rev-vdW-DF2 gives the band of the O-H stretch of weakly hydrogen-bonded OH bonded to Si (the higher in wavenumber of 2 such; 2 modes per cell) at the reacting site before the step O-H* + Mo(NtBu)2(NMe2)2 → O-Mo(NtBu)2(NMe2)* + HNMe2 on (101) surface of α-cristobalite SiO2 with 4.9 Q³ silanols/nm² (1.6 nm² surface cell) (remark: such values missed their lab check in r2SCAN+rVV10) a harmonic wavenumber (intensity-weighted mean) of 3622 cm-1.